Simulation summary

Formula, Symmetry, System, Theory, Remark, net magnetic moment μ [μB/atom], experiment
HfTiV2O8, C222, -, TPSS, -, 0.2, -
YCrO₃, Pnma, "(100) surface, 8.4 Å film", DFT (PBE), not the ground state, 0.6, -
Fe₂Ni, P3̄m1, "(101̄0) surface, 14.0 Å film", DFT (PBE), -, 2.0, -
HfVN₂, P6̄m2, "(112̄0) surface, 8.9 Å film", DFT-LDA, -, 0.2, -
L12 PtNi₃, Pm3̄m, -, DFT-LDA, -, 0.5, "saturation moment per atom = 0.415 μB (Cu3Au type, 0 K, ordered state)"
FeNiZnSn, P4mm, "(110) surface, 8.6 Å film", WC, -, 0.7, -
MnFeSeTe, Pmm2, -, PBE+D3(BJ), -, 0.9, -
bcc Fe, Im3̄m, -, DFT (PBEsol), -, 2.1, saturation moment per atom = 2.22 μB (from saturation magnetisation)
CoPdNi, I4mm, "(110) surface, 5.5 Å film", DFT (PBEsol), -, 1.0, -
B2 FeAl, -, "(110) surface, 10.1 Å film", PW91, -, 0.6, -
Co, Fm3̄m, -, DFT (PBE), -, 1.6, "saturation moment per atom = 1.75 μB (fcc, 0 K)"
W₂CrN₃, P1, -, DFT (PBE), -, 0.3, -
IrNi₂Au, Pmmm, "(110) surface, 8.7 Å film", DFT (PBE), doubtful, 0.3, -
PtNiCu₂, Cm, -, r2SCAN meta-GGA, doubtful, 0.2, -
NiAs-type CrTe, -, "(112̄0) surface, 6.1 Å film", DFT-LDA, -, 1.7, -
C14 ZrMn2, P63/mmc, "(10-10) surface, 8.4 Å film", DFT (PBEsol), -, 0.6, -